Q: What does CCSD(T)//ωB97X-D3(BJ) give for the gas-phase dissociative ionization e⁻ + AlBr3(NCMe) → AlBr3 + MeCN⁺ + 2 e⁻ (NCMe: acetonitrile) (remark: not checked against measurements)?
A: The thermochemical onset at 0 K is 13.32 eV.

Task: estimate the r2SCAN-D4//ωB97X-D3(BJ) result for the reaction Mo(OH)4(g) + e⁻ → Mo(OH)3⁺(g) + OH(g) + 2e⁻ (remark: not checked against measurements; a ground state's spin is unsure).
Answer: thermochemical onset at 0 K 11.04 eV

Task: estimate the CCSD(T)//ωB97X-D3(BJ) result for the gas-phase ion-pair dissociation e⁻ + MnOBr2 → MnBr2⁺ + O⁻ + e⁻ (remark: not checked against measurements; some of this molecule's thresholds have a large triples correction; spin-contaminated).
Answer: thermochemical onset at 0 K 11.42 eV

Task: estimate the ωB97M-V//ωB97X-D3(BJ) result for the gas-phase EI fragmentation Mn2(CO)10 + e⁻ → [Mn(CO)5]⁺ + Mn(CO)5 + 2e⁻ (remark: far from the other functionals; the double hybrid and the other functionals disagree).
Answer: thermochemical onset at 0 K 8.70 eV